Computed values

The removal of one surface atom as NH3(g) on β-Si3N4(0001) (6.0 OH/nm², 6.0 NH/nm²) after uptake of 1.3 HF/nm² (1.50 nm² supercell) was studied in RPBE//r²SCAN+rVV10 (remark: not checked against measurements; a rebuilt layer, which a real surface needn't reach; an upper bound; the starting surface has a lower form), where its lowest removal energy found among the sites, with any ligands supplied by the surface equals 0.41 eV.
Within r²SCAN+rVV10, the removal of one surface atom as H2O(g) on fluorinated anatase TiO2(101), with 5.2 terminal F and 5.2 bridging F per nm², after adsorbing 5.2 HF per nm² (1.16 nm² supercell) (remark: not checked against measurements; a rebuilt layer, which a real surface needn't reach; an upper bound) is found to have a lowest removal energy found among the sites, with any ligands supplied by the surface of 2.84 eV.